Calculated properties

1. SbAsO4 (space group P2_1/m, no. 11), Sn substituting for Sb: r²SCAN+rVV10 with HSE06 band edges no. of unpaired e⁻ (charge +1) 0.00, no. of unpaired e⁻ (charge 0) 1, no. of unpaired e⁻ (charge -1) 0.00
2. BeHg2Te3 (space group Cmc2_1, no. 36), Co substituting for Hg: r²SCAN+rVV10 with HSE06 band edges no. of unpaired e⁻ (charge 0) 3, no. of unpaired e⁻ (charge -1) 2
3. BaSb2B2O7 (space group R32, no. 155), Be substituting for B: r²SCAN with HSE06 band edges (remark: further charges may be stable) no. of unpaired e⁻ (charge 0) 1, no. of unpaired e⁻ (charge -1) 0.00
4. reidite (ZrSiO4) (space group I41/a), F on O's site: r²SCAN with HSE06 band edges (remark: further charges may be stable) no. of unpaired e⁻ (charge +1) 0.00, no. of unpaired e⁻ (charge 0) 1